First-principles data

- β-Ga2O3 (C2/m), substitutional Pt on the Ga site (Pt_{Ga}), octahedrally coordinated Ga site, q = +1, defect density 1e20 cm⁻³, without phonon-carrier scattering: r2SCAN + T-matrix and Boltzmann transport (remark: this method missed its lab check on dopants that give free carriers; the defect's scattering is probably a little low) mean defect scattering rate of 1.5 THz phonons 2.0 ns⁻¹, mean defect scattering rate of 2 THz phonons 7.1 ns⁻¹, mean defect scattering rate of 3 THz phonons 23 ns⁻¹, mean defect scattering rate of 4 THz phonons 41 ns⁻¹, mean defect scattering rate of 6 THz phonons 46 ns⁻¹
- beta-Si3N4 (P63/m), substitutional Sb on the Si site (Sb_{Si}), N_defect = 1e20 cm^-3, charge state +1, free-carrier scattering omitted: PBEsol (partly with r2SCAN force constants) + T-matrix and Boltzmann transport (remark: the same calculation in r2SCAN missed its lab check on dopants that give free carriers; the defect's scattering is probably a little low; this method makes the pure crystal's conductivity far too high) mean defect scattering rate of 2 THz phonons 4.2 ns⁻¹, mean defect scattering rate of 3 THz phonons 73 ns⁻¹, mean defect scattering rate of 4 THz phonons 360 ns⁻¹, mean defect scattering rate of 6 THz phonons 130 ns⁻¹, mean defect scattering rate of 8 THz phonons 130 ns⁻¹, mean defect scattering rate of 12 THz phonons 110 ns⁻¹
- C (Fd-3m), H on C's site, charge -1, 2 unpaired electrons, H relaxed off the site, no free-carrier scattering, 1e20 defects/cm³: HSE06 (partly with r2SCAN force constants) + T-matrix and Boltzmann transport (remark: the same calculation in r2SCAN missed its lab check on dopants that give free carriers; leaves out scattering by the defect's spin or reorientation; from a small supercell, whose images affect the defect strongly) mean defect scattering rate of 4 THz phonons 0.34 ns⁻¹, mean defect scattering rate of 6 THz phonons 1.8 ns⁻¹, mean defect scattering rate of 8 THz phonons 6.2 ns⁻¹, mean defect scattering rate of 12 THz phonons 44 ns⁻¹, mean defect scattering rate of 16 THz phonons 150 ns⁻¹, mean defect scattering rate of 24 THz phonons 110 ns⁻¹
- zinc-blende InP, substitutional W on the In site (W_{In}), defect density 1e20 cm-3, +1 charge state, 2 unpaired spins, electron-phonon scattering not included: r2SCAN + T-matrix and Boltzmann transport (remark: this method missed its lab check on dopants that give free carriers; the defect's scattering is probably a little low; leaves out scattering by the defect's spin or reorientation) mean defect scattering rate of 0.5 THz phonons 0.024 ns⁻¹, mean defect scattering rate of 1 THz phonons 0.52 ns⁻¹, mean defect scattering rate of 1.5 THz phonons 6.0 ns⁻¹, mean defect scattering rate of 2 THz phonons 25 ns⁻¹, mean defect scattering rate of 3 THz phonons 17 ns⁻¹
- ZnInGaO4 (R3m), substitutional Si on the In site (Si_{In}), ordered approximant, net defect charge +1 e, 1×10²⁶ defects/m³, e-ph scattering omitted: r2SCAN + T-matrix and Boltzmann transport (remark: this method missed its lab check on dopants that give free carriers; the defect's scattering is probably a little low; the real, disordered material conducts heat much less well) mean defect scattering rate of 0.5 THz phonons 0.016 ns⁻¹, mean defect scattering rate of 1 THz phonons 0.25 ns⁻¹, mean defect scattering rate of 1.5 THz phonons 1.4 ns⁻¹, mean defect scattering rate of 2 THz phonons 3.2 ns⁻¹, mean defect scattering rate of 3 THz phonons 41 ns⁻¹, mean defect scattering rate of 4 THz phonons 75 ns⁻¹
- monoclinic HfO2, substitutional N on the O site (N_{O}), threefold-coordinated O site, -1 charge state, free-carrier scattering neglected, defect concentration 1×10²⁰ cm⁻³: r2SCAN + T-matrix and Boltzmann transport (remark: this method missed its lab check on dopants that give free carriers; the defect's scattering is probably a little low; the host's anharmonic force constants fit less well than usual) mean defect scattering rate of 1.5 THz phonons 0.20 ns⁻¹, mean defect scattering rate of 2 THz phonons 0.81 ns⁻¹, mean defect scattering rate of 3 THz phonons 10 ns⁻¹, mean defect scattering rate of 4 THz phonons 14 ns⁻¹, mean defect scattering rate of 6 THz phonons 13 ns⁻¹, mean defect scattering rate of 8 THz phonons 25 ns⁻¹
- alpha-Al2O3 (R-3c), Ni interstitial (Ni_{i}), defect density 1e20 cm-3, +2 charge state, 2 unpaired spins, electron-phonon scattering not included: PBEsol (partly with r2SCAN force constants) + T-matrix and Boltzmann transport (remark: the same calculation in r2SCAN missed its lab check on dopants that give free carriers; the defect's scattering is probably a little low; leaves out scattering by the defect's spin or reorientation) mean defect scattering rate of 2 THz phonons 1.3 ns⁻¹, mean defect scattering rate of 3 THz phonons 7.2 ns⁻¹, mean defect scattering rate of 4 THz phonons 27 ns⁻¹, mean defect scattering rate of 6 THz phonons 230 ns⁻¹, mean defect scattering rate of 8 THz phonons 180 ns⁻¹, mean defect scattering rate of 12 THz phonons 190 ns⁻¹
- 3C-SiC (F-43m), N on C's site, charge +1, no free-carrier scattering, 1e20 defects/cm³: PBEsol (partly with r2SCAN force constants) + T-matrix and Boltzmann transport (remark: the same calculation in r2SCAN missed its lab check on dopants that give free carriers; the defect's scattering is probably a little low; the change in the bonds probably reaches beyond the atoms calculated) mean defect scattering rate of 2 THz phonons 0.0017 ns⁻¹, mean defect scattering rate of 3 THz phonons 0.0095 ns⁻¹, mean defect scattering rate of 4 THz phonons 0.036 ns⁻¹, mean defect scattering rate of 6 THz phonons 0.31 ns⁻¹, mean defect scattering rate of 8 THz phonons 1.8 ns⁻¹, mean defect scattering rate of 12 THz phonons 7.4 ns⁻¹
- zinc-blende GaP (F-43m), F on P's site, neutral, F relaxed off the site, like an interstitial beside a vacancy, 1e20 defects/cm³: r2SCAN + T-matrix and Boltzmann transport (remark: this method missed its lab check) mean defect scattering rate of 0.5 THz phonons 0.041 ns⁻¹, mean defect scattering rate of 1 THz phonons 0.78 ns⁻¹, mean defect scattering rate of 1.5 THz phonons 6.1 ns⁻¹, mean defect scattering rate of 2 THz phonons 56 ns⁻¹, mean defect scattering rate of 3 THz phonons 69 ns⁻¹
- c-BN, Li interstitial (Li_{i}), N_defect = 1e20 cm^-3, charge state +1, free-carrier scattering omitted: PBEsol (partly with r2SCAN force constants) + T-matrix and Boltzmann transport (remark: the same calculation in r2SCAN missed its lab check on dopants that give free carriers; the defect's scattering is probably a little low) mean defect scattering rate of 3 THz phonons 0.034 ns⁻¹, mean defect scattering rate of 4 THz phonons 0.11 ns⁻¹, mean defect scattering rate of 6 THz phonons 0.59 ns⁻¹, mean defect scattering rate of 8 THz phonons 2.0 ns⁻¹, mean defect scattering rate of 12 THz phonons 12 ns⁻¹, mean defect scattering rate of 16 THz phonons 49 ns⁻¹
- zinc-blende GeSi, substitutional Nb on the Si site (Nb_{Si}), ordered configuration, -1 charge state, 2 unpaired spins, carrier scattering excluded, defect density 1e20 cm⁻³: PBEsol (partly with r2SCAN force constants) + T-matrix and Boltzmann transport (remark: the same calculation in r2SCAN missed its lab check on dopants that give free carriers; leaves out scattering by the defect's spin or reorientation; from a small supercell, whose images affect the defect strongly; the real, disordered material conducts heat much less well) mean defect scattering rate of 0.5 THz phonons 0.067 ns⁻¹, mean defect scattering rate of 1 THz phonons 1.4 ns⁻¹, mean defect scattering rate of 1.5 THz phonons 40 ns⁻¹, mean defect scattering rate of 2 THz phonons 120 ns⁻¹, mean defect scattering rate of 3 THz phonons 98 ns⁻¹, mean defect scattering rate of 4 THz phonons 85 ns⁻¹
- cubic BAs (F-43m), P on B's site, charge +2, no free-carrier scattering, 1e20 defects/cm³: PBEsol (partly with r2SCAN force constants) + T-matrix and Boltzmann transport (remark: the same calculation in r2SCAN missed its lab check on dopants that give free carriers; from a small supercell, whose images affect the defect strongly) mean defect scattering rate of 1.5 THz phonons 0.077 ns⁻¹, mean defect scattering rate of 2 THz phonons 0.30 ns⁻¹, mean defect scattering rate of 3 THz phonons 3.2 ns⁻¹, mean defect scattering rate of 4 THz phonons 47 ns⁻¹, mean defect scattering rate of 6 THz phonons 31 ns⁻¹, mean defect scattering rate of 8 THz phonons 16 ns⁻¹
- diamond cubic Si (Fd-3m), N interstitial (N_{i}), N_defect = 1e20 cm^-3, charge state +1, free-carrier scattering omitted: PBEsol (partly with r2SCAN force constants) + T-matrix and Boltzmann transport (remark: the same calculation in r2SCAN missed its lab check on dopants that give free carriers; from a small supercell, whose images affect the defect strongly; rough, as an atom is too loosely held to be harmonic) mean defect scattering rate of 1 THz phonons 1.1 ns⁻¹, mean defect scattering rate of 1.5 THz phonons 19 ns⁻¹, mean defect scattering rate of 2 THz phonons 240 ns⁻¹, mean defect scattering rate of 3 THz phonons 98 ns⁻¹, mean defect scattering rate of 4 THz phonons 100 ns⁻¹, mean defect scattering rate of 6 THz phonons 95 ns⁻¹
- w-AlN, substitutional P on the N site (P_{N}), uncharged defects, concentration 1×10^20 cm^-3: PBEsol (partly with r2SCAN force constants) + T-matrix and Boltzmann transport (remark: the same calculation in r2SCAN missed its lab check) mean defect scattering rate of 2 THz phonons 0.45 ns⁻¹, mean defect scattering rate of 3 THz phonons 3.7 ns⁻¹, mean defect scattering rate of 4 THz phonons 29 ns⁻¹, mean defect scattering rate of 6 THz phonons 150 ns⁻¹, mean defect scattering rate of 8 THz phonons 100 ns⁻¹, mean defect scattering rate of 12 THz phonons 71 ns⁻¹
- periclase (MgO), substitutional As on the Mg site (As_{Mg}), N_defect = 1e20 cm^-3, charge state +1, free-carrier scattering omitted: r2SCAN + T-matrix and Boltzmann transport (remark: this method missed its lab check on dopants that give free carriers; the defect's scattering is probably a little low) mean defect scattering rate of 2 THz phonons 0.49 ns⁻¹, mean defect scattering rate of 3 THz phonons 5.2 ns⁻¹, mean defect scattering rate of 4 THz phonons 170 ns⁻¹, mean defect scattering rate of 6 THz phonons 69 ns⁻¹, mean defect scattering rate of 8 THz phonons 82 ns⁻¹, mean defect scattering rate of 12 THz phonons 130 ns⁻¹
- bixbyite In2O3 (Ia-3), Be on In's site, C2-symmetric In site, charge -1, Be relaxed off the site, no free-carrier scattering, 1e20 defects/cm³: HSE06 (partly with r2SCAN force constants) + T-matrix and Boltzmann transport (remark: the same calculation in r2SCAN missed its lab check on dopants that give free carriers; the defect's scattering is probably a little low) mean defect scattering rate of 0.5 THz phonons 0.052 ns⁻¹, mean defect scattering rate of 1 THz phonons 0.78 ns⁻¹, mean defect scattering rate of 1.5 THz phonons 3.9 ns⁻¹, mean defect scattering rate of 2 THz phonons 13 ns⁻¹, mean defect scattering rate of 3 THz phonons 68 ns⁻¹, mean defect scattering rate of 4 THz phonons 97 ns⁻¹